DFT results

Crystal, Symmetry, System, Theory, Remark, Result
HfZrO4, "Pc, monoclinic", "defect pair of a Sr substitutional on Hf and an O-site vacancy, -2 charge state, polar o-phase, Hf and Zr ordered on alternate (001) planes, O site with O–Hf = 2.04–2.13 Å (×2) and O–Zr = 2.17 Å (×1)", DFT-r2SCAN, "such values missed their lab check, which had only other elements", initial-state Zr 3d binding-energy shift from the perfect crystal (one atom 2.8 Å from the defect's centre) -0.89 eV; initial-state Zr 3d binding-energy shift from the perfect crystal (one atom 3.4 Å from the defect's centre) -0.53 eV
baddeleyite (ZrO2), -, "defect pair of an Al substitutional on Zr and a Ge substitutional on Zr, charge state -3", DFT-r2SCAN, "such values missed their lab check, which had only other elements", initial-state Zr 3d binding-energy shift from the perfect crystal (one atom 2.8 Å from the defect's centre) -0.73 eV